B3LYP-D4/C-PCM with no outer waters gives [MnCl(OH)(H₂O)₄]⁺ in aqueous solution (oct., mult. = 5) a bond length d(Mn-Cl) of 2.278 Å, a Mn–O(hydroxo) bond length of 1.815 Å, a shortest Mn–O(water) distance of 2.142 Å and a longest Mn–OH2 bond length of 2.149 Å.